{"formula": "alpha-aluminum oxide", "sg": "R-3c, #167", "case": "(Hf_{Al}–Ge_{Al}) defect complex, charge +1, spin 1/2, about C3 symmetry, nucleus: Al with 6 O at 1.81 to 2.03 Å, 3.77 Å from the atom with the most spin, mean of 3 alike", "xc": "r2SCAN on HSE06 geometries", "remark": "this charge is never the stable one; the isotropic part lacks core polarization", "isotropic component of the aluminum-27 hyperfine interaction [MHz]": 7.72, "b(²⁷Al) = (A∥ − A_iso)/2 [MHz]": 0.90}
{"formula": "wurtzite AlN", "sg": "P63mc", "case": "B on Al's site next to Ca on Al's site, charge +1, spin 1, about C1 symmetry, nucleus: Al with 4 N at 1.84 to 1.92 Å, 1.88 Å from the atom with the most spin", "xc": "HSE06 hybrid DFT", "remark": "the isotropic part lacks core polarization", "isotropic component of the aluminum-27 hyperfine interaction [MHz]": -26.0, "b(²⁷Al) = (A∥ − A_iso)/2 [MHz]": 1.08}
{"formula": "4H-SiC", "sg": "P63mc", "case": "Al on Si's site next to O on C's site, 4H polytype, charge 0, spin 1/2, on the hexagonal site of C and the quasi-cubic site of Si, about C1 symmetry, nucleus: Al with 1 O at 1.94 Å and 3 C at 1.95 to 1.97 Å, part of the defect, 3.31 Å from the atom with the most spin", "xc": "PBEsol on HSE06 geometries", "remark": "the isotropic part lacks core polarization", "isotropic component of the aluminum-27 hyperfine interaction [MHz]": 4.50, "b(²⁷Al) = (A∥ − A_iso)/2 [MHz]": 1.96}
{"formula": "monoclinic ZrO2", "sg": "P21/c", "case": "Al on Zr's site next to Ta on Zr's site, charge -1, spin 1/2, about C1 symmetry, nucleus: Al with 6 O at 1.86 to 2.12 Å, part of the defect, 3.77 Å from the atom with the most spin", "xc": "PBEsol on HSE06 geometries", "remark": "the isotropic part lacks core polarization", "isotropic component of the aluminum-27 hyperfine interaction [MHz]": 2.10, "b(²⁷Al) = (A∥ − A_iso)/2 [MHz]": 0.35}
{"formula": "hexagonal lanthana", "case": "(N_{O}–Al_{La}) defect complex, charge 0, spin 1/2, on the O site with 6 La at a mean 2.73 Å, about Cs symmetry, nucleus: Al with 4 O at 1.79 to 1.81 Å, part of the defect, 3.57 Å from the atom with the most spin", "xc": "DD-PBE0 on HSE06 geometries", "remark": "this charge is never the stable one; the isotropic part lacks core polarization", "isotropic component of the aluminum-27 hyperfine interaction [MHz]": -1.75, "b(²⁷Al) = (A∥ − A_iso)/2 [MHz]": 0.40}
{"formula": "ZrSiO4", "sg": "I41/amd", "case": "Al on Si's site, charge 0, spin 1/2, about Cs symmetry, nucleus: Al with 4 O at 1.70 to 1.82 Å, part of the defect, 1.82 Å from the atom with the most spin", "xc": "DD-PBE0 on HSE06 geometries", "remark": "a lower, rearranged state exists; the isotropic part lacks core polarization", "isotropic component of the aluminum-27 hyperfine interaction [MHz]": -21.7, "b(²⁷Al) = (A∥ − A_iso)/2 [MHz]": 1.46}